Q: What does rev-vdW-DF2 give for the dissociation of adsorbed SiClN(CH3)2 into adsorbed N(CH3)2 and SiCl on Ni/Si-terminated NiSi(010) (lattice parameters b < a < c)?
A: The transition-state N–Si bond length for the bond being broken is 2.66 Å, the imaginary frequency of the transition state (magnitude, rigid slab) is 144 1/cm, the net QTAIM charge on the adsorbate in the transition state is -0.52 e and the zero-point energy correction to the forward activation energy is -0.05 eV.